BaSn2O3 (Imma), (001) surface, 15.4 Å film by DFT-PBEsol => ionization energy 4.27 eV
KIrS2, (11-20)-oriented film, thickness ≈ 11 Å, indices referred to the ordered cell, Rb substituted for the outermost K by DFT-r2SCAN => ionization energy 3.01 eV
Mo3S5Te, neutral molybdenum vacancy (next to 5 S and 1 Te) in a sheet, 27-atom supercell by HSEsol (remark: doubtful) => ionization energy 5.31 eV
ZrNH (F-43m), (110) surface, 3.5 Å film by DFT-r2SCAN => ionization energy 5.14 eV
ordered Hg0.8Zn0.2Se0.4Te0.6(100) (#44), t_film = 6.6 Å by DFT-HSE06 => ionization energy 5.42 eV
lapieite (CuNiSbS3), (010) slab, t_film = 11.1 Å by r2SCAN+SOC => ionization energy 5.28 eV
CsRbPtC2 (P3m1), (11-20) surface, 11.0 Å film by DFT-PBEsol => ionization energy 2.09 eV
MgPb2S3(100) (#71), t_film = 7.9 Å by MS1 => ionization energy 4.75 eV